| compound | symmetry | system | functional | energy of substitution [eV] |
|---|---|---|---|---|
| Ga$_{8}$PAs$_{6}$Sb | Pm | $\mathrm{Bi_{As}}$ (site 6 of 6), 1-in-12 replacement | r2SCAN+D3(BJ) | 1.29 |